HISS gives interstitial O near the a-Al2O3/a-SiO2 interface (2.6 Å into the amorphous Al2O3 from interface 1, bonded to 1 Al + 1 Si at charge +1, bonded to 1 Al + 1 Si at charge -2) (remark: one site in one model; includes a wider rearrangement of the stack; the defect moves or rebonds away from this site; not converged with the cell's size; an unsure charge correction; its depth differs with its charge; the same calculation in HSE06 missed its lab check) a thermodynamic transition level ε(-1/-2) relative to the valence band maximum of amorphous Al2O3 of 1.72 eV.